First-principles data

Ga2S2Te [I4/mmm], lattice parameters set to In2S2Te values; DFT (PBE); density of electronic states g(E) within roughly 0.2 eV on either side of the Fermi level 0.837 states/eV per atom
CoCl2 [P-3m1]; DFT (PBEsol); maximum local spin moment 2.450 Bohr magnetons; vs measured: CoCl2 (rhombohedral, R-3m): ordered moment 3.1 μB (for Co, neutron diffraction)